With r²SCAN+rVV10, we obtain for the reaction La-O-H* + TiCl4 → La-O-TiCl3* + HCl (next cycle's ligand exchange; following O-H* + LaCp3 → O-La(C5H5)2* + CpH and then O-La(C5H5)2* + H2O → O-La(C5H5)(OH)* + CpH and then O-La(C5H5)(OH)* + H2O → O-La(OH)2* + CpH; the grafted La is bonded to two O and two OH of the surface) on α-cristobalite SiO2(101) surface with 4.9 single silanol groups/nm² (1.63 nm² cell) (remark: not checked against measurements; the starting surface has a lower form) an adsorption energy before reaction (negative if bound) of -1.92 eV, a reaction energy (from the separated reactants to the separated products) of -1.02 eV, a reaction energy (from the separated reactants to the separated products, at the best site found) of -1.14 eV, a reaction energy (from the separated reactants to the adsorbed products, before desorption) of -1.36 eV and a desorption energy of the gaseous product of 0.33 eV. With rev-vdW-DF2//r²SCAN+rVV10, we obtain for the etch step (*N)2(*NH)SiF + COF2(g) → (*N)2SiF2 + *NH(COF) (COF2 breaking the Si-N back bond (to *NH)) on amorphous Si3N4 with 4.3 F and 4.3 NH per nm² (at the Si that starts bonded to F at 1.59, N at 1.69, N at 1.80 and N at 1.84 Å, whose 1.69 Å bond breaks, 1.16 nm² cell) (remark: not checked against measurements; one patch of a glass that a learned potential made; one site of one small amorphous model; the surface is metastable, as it has a lower form) an adsorption energy before reaction (negative if bound) of -0.35 eV.